DFT results

Crystal  Space group  Functional  Calculated bandgap [eV]
ordered Cd0.5Zn0.5Se0.5Te0.5  #160  HSE06@PBE  1.4